Simulation summary

LiH2PO4 [Pna21] by r²SCAN + spin-orbit coupling -> valence spin splitting 0.00 meV, conduction spin splitting 0.00 meV
C22H28I4N4O2PtS2 [P-1] by r²SCAN + spin-orbit coupling -> valence spin splitting 0.00 meV, valence spin splitting coefficient α 0.00 eV Å, conduction spin splitting 0.00 meV, conduction spin splitting coefficient α 0.00 eV Å
Ca2Hf7O16 [R-3, #148] by r²SCAN + spin-orbit coupling -> valence spin splitting 0.00 meV, valence spin splitting coefficient α 0.00 eV Å, conduction spin splitting 0.00 meV, conduction spin splitting coefficient α 0.00 eV Å
C13H13NO5 [Pc, #7] by r²SCAN + spin-orbit coupling -> valence spin splitting 0.00 meV, conduction spin splitting 0.00 meV
SrZr4(AsO4)6 [R-3, #148] by r²SCAN + spin-orbit coupling -> valence spin splitting 0.00 meV, valence spin splitting coefficient α 0.00 eV Å, conduction spin splitting 0.00 meV, conduction spin splitting coefficient α 0.00 eV Å
H2Te2O3F4 [Fdd2, #43] by r²SCAN + spin-orbit coupling -> valence spin splitting 1 meV, conduction spin splitting 16 meV, conduction spin splitting coefficient α 0.10 eV Å
Li4HgAs2 [R-3m, #166] by r²SCAN + spin-orbit coupling -> valence spin splitting 0.00 meV, valence spin splitting coefficient α 0.00 eV Å, conduction spin splitting 0.00 meV, conduction spin splitting coefficient α 0.00 eV Å
NaGeNbO5 [C2/c, #15] by r²SCAN + spin-orbit coupling -> valence spin splitting 0.00 meV, valence spin splitting coefficient α 0.00 eV Å, conduction spin splitting 0.00 meV, conduction spin splitting coefficient α 0.00 eV Å